crystal & space group & method & magnetic moment per atom [μB/atom] \\
\hline
rhombohedral aluminum monoselenide & R3m & rev-vdW-DF2 & 0.00 \\
HfIr & P21/m & r2SCAN & 0.00 \\
monoclinic CsBi$_4$Se$_7$ & C2/m & r2SCAN & 0.00 \\
hexagonal BaSi$_3$O$_4$ & P$\bar{6}$2c & r2SCAN & 0.00 \\